Simulation summary

formula, symmetry, method, compression modulus [GPa]
Al₄N₃P, "P-43m, no. 215", PET-OMat-S (machine-learned potential), 155
La3YGePTe2, Pm, PET-OMat-S (machine-learned potential), 59
Sc2InAl2N5, R3m, hybrid DFT (HSE06), 230
Ta4CuIrAl4, Amm2, PET-OMat-S (machine-learned potential), 166